Calculated properties

formula; symmetry; theory; result
KHfSe₂F; P2₁/m; r2SCAN+rVV10; "mean Bader effective charge QB of K 0.85 e; mean Bader effective charge QB of Hf 2.28 e; mean Bader effective charge QB of Se -1.18 e; mean Bader effective charge QB of F -0.78 e"
Cs₂Mn(AsO₄)(CO₃); P2₁/m; r2SCAN+U; "mean Bader effective charge QB of Cs 0.90 e; mean Bader effective charge QB of Mn 1.84 e; mean Bader effective charge QB of C 2.35 e; mean Bader effective charge QB of As 2.78 e; mean Bader effective charge QB of O -1.25 e"
C₄H₆LiN₃O₆; P1̄; r2SCAN+rVV10; "mean Bader effective charge QB of Li 0.91 e; mean Bader effective charge QB of C 1.13 e; mean Bader effective charge QB of O -1.26 e; mean Bader effective charge QB of N -0.53 e; mean Bader effective charge QB of H 0.62 e"
CaMgZnF₆; P3̄1c; r2SCAN meta-GGA; "mean Bader effective charge QB of Ca 1.71 e; mean Bader effective charge QB of Mg 1.79 e; mean Bader effective charge QB of Zn 1.51 e; mean Bader effective charge QB of F -0.84 e"
RaSiO3; P212121; r2SCAN meta-GGA; "mean Bader effective charge QB of Ra 1.69 e; mean Bader effective charge QB of Si 3.30 e; mean Bader effective charge QB of O -1.66 e"
Fr₂YAgCl₆; Fm3̄m; r2SCAN+rVV10; "mean Bader effective charge QB of Fr 0.89 e; mean Bader effective charge QB of Ag 0.65 e; mean Bader effective charge QB of Y 2.16 e; mean Bader effective charge QB of Cl -0.77 e"
PdZn₂In; P6₃/mmc; r2SCAN meta-GGA; "mean Bader effective charge QB of Pd -0.88 e; mean Bader effective charge QB of Zn 0.22 e; mean Bader effective charge QB of In 0.45 e"
BaAs₂O₆; C2/c; r2SCAN meta-GGA; "mean Bader effective charge QB of Ba 1.71 e; mean Bader effective charge QB of As 2.80 e; mean Bader effective charge QB of O -1.22 e"
CaNiPt3B; Cmmm; r2SCAN meta-GGA; "mean Bader effective charge QB of Ca 1.47 e; mean Bader effective charge QB of Ni 0.15 e; mean Bader effective charge QB of Pt -0.65 e; mean Bader effective charge QB of B 0.33 e"
ScTiNiIr; F4̄3m; r2SCAN meta-GGA; "mean Bader effective charge QB of Sc 1.57 e; mean Bader effective charge QB of Ti 1.45 e; mean Bader effective charge QB of Ni -0.79 e; mean Bader effective charge QB of Ir -2.23 e"
C₃₄H₂₈S₂; P1̄; r2SCAN+rVV10; "mean Bader effective charge QB of C -0.05 e; mean Bader effective charge QB of H 0.04 e; mean Bader effective charge QB of S 0.26 e"
Cs2Ac2PaS6; C2/m; r2SCAN+rVV10; "mean Bader effective charge QB of Cs 0.82 e; mean Bader effective charge QB of Ac 2.07 e; mean Bader effective charge QB of Pa 2.25 e; mean Bader effective charge QB of S -1.34 e"
LaRhP₂; R3̄m; r2SCAN meta-GGA; "mean Bader effective charge QB of La 1.57 e; mean Bader effective charge QB of Rh -0.11 e; mean Bader effective charge QB of P -0.73 e"
Zr₅Al₃C; P6₃/mcm; r2SCAN meta-GGA; "mean Bader effective charge QB of Zr 1.17 e; mean Bader effective charge QB of Al -1.28 e; mean Bader effective charge QB of C -2.01 e"
RbErZnTe₃; Cmcm; r2SCAN+rVV10; "mean Bader effective charge QB of Rb 0.80 e; mean Bader effective charge QB of Er 1.80 e; mean Bader effective charge QB of Zn 0.53 e; mean Bader effective charge QB of Te -1.04 e"
KSnBrF₂; P2₁/m; r2SCAN+rVV10; "mean Bader effective charge QB of K 0.87 e; mean Bader effective charge QB of Sn 1.51 e; mean Bader effective charge QB of Br -0.75 e; mean Bader effective charge QB of F -0.81 e"
Mg₈InBi₆; R3̄; r2SCAN+rVV10; "mean Bader effective charge QB of Mg 1.51 e; mean Bader effective charge QB of In 0.42 e; mean Bader effective charge QB of Bi -2.09 e"
SrMg₂Zn₄; I4/mmm; r2SCAN meta-GGA; "mean Bader effective charge QB of Sr 1.31 e; mean Bader effective charge QB of Mg 1.47 e; mean Bader effective charge QB of Zn -1.06 e"
GaAl2; Pnma; r2SCAN meta-GGA; "mean Bader effective charge QB of Ga -0.72 e; mean Bader effective charge QB of Al 0.36 e"
C₂₄H₃₈Si₂; P1̄; r2SCAN+rVV10; "mean Bader effective charge QB of Si 2.89 e; mean Bader effective charge QB of C -0.27 e; mean Bader effective charge QB of H 0.02 e"
MnPd6Cu2; C2/m; r2SCAN meta-GGA; "mean Bader effective charge QB of Mn 0.96 e; mean Bader effective charge QB of Pd -0.25 e; mean Bader effective charge QB of Cu 0.26 e"
ZnIn₅Ga; C2/c; r2SCAN meta-GGA; "mean Bader effective charge QB of Zn -0.06 e; mean Bader effective charge QB of In 0.04 e; mean Bader effective charge QB of Ga -0.14 e"
CaLaNi₆Pt₂B₂; P6/mmm; r2SCAN meta-GGA; "mean Bader effective charge QB of Ca 1.39 e; mean Bader effective charge QB of La 1.45 e; mean Bader effective charge QB of Ni -0.09 e; mean Bader effective charge QB of Pt -0.82 e; mean Bader effective charge QB of B -0.33 e"
Ag₂MgF₈; P2₁/c; r2SCAN meta-GGA; "mean Bader effective charge QB of Ag 1.57 e; mean Bader effective charge QB of Mg 1.80 e; mean Bader effective charge QB of F -0.62 e"